DFT results

compound & symmetry & case & method & remark & result \\
\hline
amorphous In-Ga oxide (In:Ga = 3:1) & - & In atom (bonded to 6 O; 3.71 Å from the defect) at an O vacancy (charge +2; the missing O was bonded to 2 In and 2 Ga; nearest metals Ga at 2.3 Å, In at 2.3 Å, Ga at 2.4 Å, In at 2.6 Å and Ga at 3.4 Å) & LAK on r²SCAN geometries & such values missed their lab check, which had only other elements; a learned potential made the glass; includes a lasting rearrangement of the glass & ¹¹⁵In quadrupolar coupling constant C_Q -175 MHz \\
fluorinated wurtzite ZnO(10-10) slab, 11.9 F per nm² & - & Zr atom (in Cl3Zr; bonded to 3 Cl, and to 2 F and O of the surface) of reacted ZrCl4 (split into Cl3F2Zr (with F2 from the slab, on O and Zn) and Cl (on Zn)), coverage 0.75 per nm² & r²SCAN+rVV10 & the surface is metastable, as it has a lower form; other products may be lower & shortest Zr–Cl bond 2.34 Å; largest bonded Zr–Cl distance 2.71 Å; shortest Zr–F bond length to the surface 1.93 Å; max. Zr-F bond length (adsorbate-substrate) 2.03 Å; adsorbate–substrate bond distance d(Zr–O) 2.14 Å; vertical position with respect to the top non-H surface atom prior to adsorption 0.3 Å \\
gas-phase oxygen transfer Ir(Me-amd)(CO)2 + N2O → IrO(Me-amd)(CO)2 + N2 & - & Me-amd: N,N'-dimethylacetamidinate & ωB97X-D3(BJ) & - & ΔS of reaction at 1 bar and 298 K -1.0 J/(mol K); vibrational zero-point term in Δ$_{r}$H -8.0 kJ/mol \\
RhSi & Pnma & interstitial C, most stable site, C taken from diamond & r²SCAN+rVV10 on rescaled r²SCAN geometries & not checked against measurements & E$_{sol}$ (no ZPE) 3.28 eV \\